Calculated properties

With GGA-PBEsol, we obtain for a Mg-on-In substitution (Mg<sub>In</sub>) in Ag<sub>5</sub>In (R32) (substitution level 1/4) (remark: doubtful) an electronic density of states near the Fermi level (within about 0.4 eV) of 0.256 states/eV per atom.
Calculations on a neutral Sr vacancy (V<sub>Sr</sub>) (site 5 of 7) in BaSr<sub>15</sub> (P4/mmm) (32 atoms per supercell) with r2SCAN+D3(BJ)-ATM+SOC yield an electronic density of states near the Fermi level (within about 0.4 eV) of 1.289 states/eV per atom.
With r²SCAN, we obtain for ScNb<sub>2</sub>B<sub>6</sub> (P-31m) an electronic density of states near the Fermi level (within about 0.4 eV) of 0.218 states/eV per atom.
With r²SCAN, we obtain for Pd<sub>2</sub>Sn<sub>2</sub>Te<sub>7</sub>Se (P1) an electronic density of states near the Fermi level (within about 0.4 eV) of 0.430 states/eV per atom.
With GGA-PBEsol, we obtain for Pd substituting for Pt (next to 1 Au and 11 Pt) in Pt8Au (I4/mmm) (1 in 24) an electronic density of states near the Fermi level (within about 0.4 eV) of 1.470 states/eV per atom.
Calculations on WPt<sub>6</sub>Zn (P4/mmm) with DFT-LDA yield an electronic density of states near the Fermi level (within about 0.4 eV) of 0.591 states/eV per atom.
Calculations on a neutral Ni antisite on the Ce site (Ni<sub>Ce</sub>) in CeNiZn (P-62m) (27 atoms per supercell) with GGA-PBEsol yield an electronic density of states near the Fermi level (within about 0.4 eV) of 2.163 states/eV per atom.
With GGA-PBEsol, we obtain for an O-on-N substitution (O<sub>N</sub>) (next to 2 W and 3 Zr) in ZrWN<sub>2</sub> (P-6m2) (substitution level 1/16) an electronic density of states near the Fermi level (within about 0.4 eV) of 0.387 states/eV per atom.